Computed values

Compound & Space group & Method & Result \\
\hline
Rh3Al4 & R-3m & r2SCAN & unscreened Drude ħω_p 5.45 eV; unscreened plasma energy (minimum over polarisation directions) 4.49 eV; energy of the lowest plasmon mode 19.90 eV; plasmonic quality factor −ε$_1$/ε$_2$ at 633 nm 0.23; solar-weighted absorptance of an optically thick sample 39 %; T$_{vis}$ of a 10 nm film 28 % \\
monoclinic BiSn$_2$Mg & P2$_1$/m & r2SCAN+rVV10 & unscreened Drude ħω_p 5.45 eV; unscreened plasma energy (minimum over polarisation directions) 3.78 eV; energy of the lowest plasmon mode 13.90 eV; plasmonic quality factor −ε$_1$/ε$_2$ at 633 nm 0.70; solar-weighted absorptance of an optically thick sample 27 %; T$_{vis}$ of a 10 nm film 13 % \\
V5Mn4Ru & P4/mmm & r2SCAN & unscreened Drude ħω_p 3.94 eV; unscreened plasma energy (minimum over polarisation directions) 3.60 eV; energy of the lowest plasmon mode 12.42 eV; solar-weighted absorptance of an optically thick sample 43 %; T$_{vis}$ of a 10 nm film 22 %; hyperbolic spectral bandwidth Δ(ħω) 0.00 eV \\
orthorhombic Zn$_4$Sr$_3$Ge$_4$ & Immm & r2SCAN & unscreened Drude ħω_p 3.05 eV; unscreened plasma energy (minimum over polarisation directions) 1.20 eV; energy of the lowest plasmon mode 12.62 eV; solar-weighted absorptance of an optically thick sample 54 %; T$_{vis}$ of a 10 nm film 23 %; hyperbolic spectral bandwidth Δ(ħω) 0.27 eV \\
tetragonal ordered LaIn$_{0.8}$Al$_{0.2}$ & P4/mmm & r2SCAN & unscreened Drude ħω_p 3.00 eV; unscreened plasma energy (minimum over polarisation directions) 2.71 eV; energy of the lowest plasmon mode 11.62 eV; plasmonic quality factor −ε$_1$/ε$_2$ at 633 nm 0.11; solar-weighted absorptance of an optically thick sample 38 %; T$_{vis}$ of a 10 nm film 20 % \\
Nb5Mo4 & I4/mmm & r2SCAN & unscreened Drude ħω_p 6.93 eV; unscreened plasma energy (minimum over polarisation directions) 6.52 eV; energy of the lowest plasmon mode 11.07 eV; plasmonic quality factor −ε$_1$/ε$_2$ at 633 nm 0.09; solar-weighted absorptance of an optically thick sample 32 %; T$_{vis}$ of a 10 nm film 16 % \\
cubic ZrAg$_3$Te$_4$ & P$\bar{4}$3m & r2SCAN+rVV10 & unscreened Drude ħω_p 2.15 eV; energy of the lowest plasmon mode 4.94 eV; spectral width of the transmission window above the plasmon 0.00 eV; solar-weighted absorptance of an optically thick sample 74 %; T$_{vis}$ of a 10 nm film 76 %; mean imaginary part of the interband dielectric function from 800 to 2500 nm 4.1 \\
La2Zn2In3 & Cmcm & r2SCAN & unscreened Drude ħω_p 2.45 eV; unscreened plasma energy (minimum over polarisation directions) 1.77 eV; energy of the lowest plasmon mode 11.87 eV; plasmonic quality factor −ε$_1$/ε$_2$ at 633 nm 0.02; solar-weighted absorptance of an optically thick sample 42 %; T$_{vis}$ of a 10 nm film 19 % \\